DFT results

With r2SCAN+rVV10, we obtain for Ni11Ge3Se2 in No. 139 (remark: the magnetic order is undecided) a largest atom-resolved magnetic moment of 0.21 Bohr magnetons, a J_s of 0.00 T, an abs(P(E_F)) of 0.00 % and an energy gain of the FM state over the most stable alternative spin configuration of -1.2 meV per magnetic atom.

With r2SCAN, we obtain for Ag6As4O13F in Cm (remark: the magnetic order is undecided) a largest atom-resolved magnetic moment of 0.20 Bohr magnetons, a J_s of 0.03 T, an abs(P(E_F)) of 74 % and an energy gain of the FM state over the most stable alternative spin configuration of 2 meV per magnetic atom.

Calculations on VAg6Al2 in No. 139 with r2SCAN yield a largest atom-resolved magnetic moment of 0.93 Bohr magnetons, a J_s of 0.00 T, an abs(P(E_F)) of 0.00 % and an energy gain of the FM state over the most stable alternative spin configuration of -23 meV per magnetic atom.

Calculations on CoPd2 in P63/mmc with r2SCAN yield a largest atom-resolved magnetic moment of 2.26 Bohr magnetons, a J_s of 0.77 T, an abs(P(E_F)) of 71 % and an energy gain of the FM state over the most stable alternative spin configuration of 7.9 meV per magnetic atom.

With r2SCAN, we obtain for Cs3Ta8Te4Se6S6 in No. 187 (remark: the magnetic order is undecided) a largest atom-resolved magnetic moment of 0.16 Bohr magnetons, a J_s of 0.00 T, an abs(P(E_F)) of 0.00 % and an energy gain of the FM state over the most stable alternative spin configuration of -2 meV per magnetic atom.

Calculations on Ni8OSe15 in No. 1 with r2SCAN yield a largest atom-resolved magnetic moment of 1.28 Bohr magnetons.

Calculations on Fe7Ir6Sb7 in No. 146 with r2SCAN yield a largest atom-resolved magnetic moment of 3.28 Bohr magnetons, a J_s of 0.54 T, an abs(P(E_F)) of 20 % and an energy gain of the FM state over the most stable alternative spin configuration of -10 meV per magnetic atom.

Calculations on post-perovskite CaRhO3 with r2SCAN (remark: the magnetic order is undecided) yield a largest atom-resolved magnetic moment of 0.49 Bohr magnetons, a J_s of 0.21 T, an abs(P(E_F)) of 100 % and an energy gain of the FM state over the most stable alternative spin configuration of 2 meV per magnetic atom.

With r2SCAN+rVV10, we obtain for La3NTe in No. 63 a largest atom-resolved magnetic moment of 0.09 Bohr magnetons, a J_s of 0.00 T and an abs(P(E_F)) of 0.00 %.

Calculations on Rb8Mo3O12(AsO4) in P-1 with r2SCAN+U (remark: the magnetic order is undecided) yield a largest atom-resolved magnetic moment of 0.47 Bohr magnetons, a J_s of 0.02 T and an energy gain of the FM state over the most stable alternative spin configuration of 0.0 meV per magnetic atom.

With r2SCAN+U, we obtain for CaFeVSb2(PO4)6 in R3 (remark: the magnetic order is undecided) a largest atom-resolved magnetic moment of 4.05 Bohr magnetons, a J_s of 0.08 T and an energy gain of the FM state over the most stable alternative spin configuration of -1.2 meV per magnetic atom.

With r2SCAN+rVV10, we obtain for Ag2CrVSe4 in Cm (remark: the magnetic order is undecided) a largest atom-resolved magnetic moment of 2.90 Bohr magnetons, a J_s of 0.35 T and an energy gain of the FM state over the most stable alternative spin configuration of 0.5 meV per magnetic atom.

With r2SCAN+U, we obtain for Na2FeO4 in No. 227 a largest atom-resolved magnetic moment of 1.37 Bohr magnetons, a J_s of 0.00 T and an energy gain of the FM state over the most stable alternative spin configuration of -31 meV per magnetic atom.

Calculations on Ga3CrO6 in P21/m with r2SCAN+U (remark: the magnetic order is undecided) yield a largest atom-resolved magnetic moment of 2.44 Bohr magnetons, a J_s of 0.33 T and an energy gain of the FM state over the most stable alternative spin configuration of 0.0 meV per magnetic atom.

With r2SCAN, we obtain for Ga15RhON15 in No. 8 a largest atom-resolved magnetic moment of 1.62 Bohr magnetons, a J_s of 0.00 T and an energy gain of the FM state over the most stable alternative spin configuration of -3 meV per magnetic atom.

With r2SCAN+U, we obtain for Ti3V2W(PO4)6 in No. 146 (remark: the magnetic order is undecided) a largest atom-resolved magnetic moment of 2.34 Bohr magnetons, a J_s of 0.10 T and an energy gain of the FM state over the most stable alternative spin configuration of -55 meV per magnetic atom.

Calculations on CuNi2O4 in No. 227 with r2SCAN yield a largest atom-resolved magnetic moment of 0.82 Bohr magnetons, a J_s of 0.17 T and an abs(P(E_F)) of 100 %.

With r2SCAN+U, we obtain for AlWO5 in C2/c a largest atom-resolved magnetic moment of 0.74 Bohr magnetons, a J_s of 0.00 T and an energy gain of the FM state over the most stable alternative spin configuration of -2 meV per magnetic atom.

With HSE06, we obtain for SrCu3Ti4O12 in Im-3 a largest atom-resolved magnetic moment of 0.74 Bohr magnetons, a J_s of 0.00 T and an energy gain of the FM state over the most stable alternative spin configuration of -2 meV per magnetic atom.

Calculations on NiAs-type MnSe in No. 194 with r2SCAN yield a largest atom-resolved magnetic moment of 4.33 Bohr magnetons, a J_s of 0.00 T and an energy gain of the FM state over the most stable alternative spin configuration of -179 meV per magnetic atom.

With r2SCAN, we obtain for Co5Ir2 in No. 12 a largest atom-resolved magnetic moment of 2.09 Bohr magnetons, a J_s of 1.59 T, an abs(P(E_F)) of 65 % and an energy gain of the FM state over the most stable alternative spin configuration of 102 meV per magnetic atom.

Calculations on FeCoBe4 in No. 216 with r2SCAN yield a largest atom-resolved magnetic moment of 2.78 Bohr magnetons, a J_s of 0.95 T, an abs(P(E_F)) of 39 % and an energy gain of the FM state over the most stable alternative spin configuration of 71 meV per magnetic atom.

Calculations on La3GeN in No. 63 with r2SCAN+rVV10 yield a largest atom-resolved magnetic moment of 0.11 Bohr magnetons, a J_s of 0.00 T, an abs(P(E_F)) of 0.00 % and an energy gain of the FM state over the most stable alternative spin configuration of -25 meV per magnetic atom.

Calculations on BeGa23Nb5PO48 in P1 with r2SCAN (remark: the magnetic order is undecided) yield a largest atom-resolved magnetic moment of 0.20 Bohr magnetons, a J_s of 0.01 T and an energy gain of the FM state over the most stable alternative spin configuration of 0.0 meV per magnetic atom.

Calculations on PbMn13SeS13 in R3 with HSE06 yield a largest atom-resolved magnetic moment of 4.45 Bohr magnetons, a J_s of 0.00 T and an energy gain of the FM state over the most stable alternative spin configuration of -59.4 meV per magnetic atom.

With r2SCAN+rVV10, we obtain for graţianite (Bi2MnS4) a largest atom-resolved magnetic moment of 4.33 Bohr magnetons, a J_s of 0.00 T and an energy gain of the FM state over the most stable alternative spin configuration of -16 meV per magnetic atom.

With r2SCAN, we obtain for LiSr2IrO6 in No. 36 a largest atom-resolved magnetic moment of 0.75 Bohr magnetons, a J_s of 0.19 T and an energy gain of the FM state over the most stable alternative spin configuration of 5 meV per magnetic atom.

With r2SCAN+U, we obtain for HfV15O40 in I4 (remark: the magnetic order is undecided) a largest atom-resolved magnetic moment of 0.76 Bohr magnetons, a J_s of 0.02 T and an energy gain of the FM state over the most stable alternative spin configuration of 0.0 meV per magnetic atom.

With r2SCAN, we obtain for Ti17O32 in No. 119 (remark: the magnetic order is undecided) a largest atom-resolved magnetic moment of 0.53 Bohr magnetons, a J_s of 0.00 T, an abs(P(E_F)) of 50 % and an energy gain of the FM state over the most stable alternative spin configuration of 2 meV per magnetic atom.

With r2SCAN+rVV10, we obtain for K3Y4Te8 in No. 12 a largest atom-resolved magnetic moment of 0.21 Bohr magnetons, a J_s of 0.00 T and an energy gain of the FM state over the most stable alternative spin configuration of -14.4 meV per magnetic atom.

Calculations on Mg8Ni15RhO24 in Cm with r2SCAN+U yield a largest atom-resolved magnetic moment of 1.71 Bohr magnetons and a J_s of 0.81 T.

Calculations on ThMnSi in No. 62 with r2SCAN yield a largest atom-resolved magnetic moment of 3.54 Bohr magnetons, a J_s of 0.00 T, an abs(P(E_F)) of 0.00 % and an energy gain of the FM state over the most stable alternative spin configuration of -121 meV per magnetic atom.